(11-20) rhombohedral BaBiO3 surface, 6.2 Å thin film
functional: vdW-DF2
theoretical bandgap energy: 1.2 eV

(100) Ag2CuInSe4 surface in I-42m, #121, 14.2 Å thin film
functional: optB88-vdW
E_vac − EF: 5.6 eV

AgAuGa2Se4 in I-4, #82, Sn-on-Ga substitution (SnGa) (site 1 of 2), substitution level 1/10
functional: SG4
substitution energy E_sub: 1.1 eV

Ru2Co3Cu5 in P-6m2, #187, Ag-on-Cu substitution (AgCu) (site 1 of 3), with 20% silver
functional: HSEsol
electronic density of states near the Fermi level (within about 0.4 eV): 0.409 states/eV per atom
spin polarization near the Fermi level: -26.64 %
net spin magnetization integrated over the cell: 8.381 Bohr magnetons
highest spin moment of any atom: 2.199 Bohr magnetons